Computed values

Calculations on aqueous ring-opening hydrolysis of SiF₂NH(SiH₂NH)₃ (a cluster representing silicon nitride) via H₃PO₄-assisted Si–N cleavage at SiF₂-NH (3 further explicit waters, etchant at 1 mol/L, associative path) with ωB97M-V/SMD//B3LYP-D4 (remark: this method missed its lab check) yield a Gibbs energy of the seventh intermediate relative to the separated reactants (adduct, 25 °C) of 9.5 kJ/mol, a Gibbs energy of the eighth transition state relative to the separated reactants (H transfer, 25 °C) of 14.1 kJ/mol, a Gibbs energy of the eighth intermediate relative to the separated reactants (adduct, 25 °C) of -0.9 kJ/mol, a Gibbs energy of the ninth transition state relative to the separated reactants (Si-N breaks, 25 °C) of 22.8 kJ/mol and a Gibbs energy of the product complex relative to the separated reactants (25 °C) of -37.3 kJ/mol.